First-principles data

r²SCAN gives WReO₆(100) (Fm3̄m, No. 225) a r²SCAN adsorption energy E_ads of molecularly adsorbed H₂ of -0.13 eV.
r²SCAN predicts that the (20-1) surface of Nb3Si5As (C2) has a r²SCAN adsorption energy E_ads of molecularly adsorbed H₂ of -0.52 eV.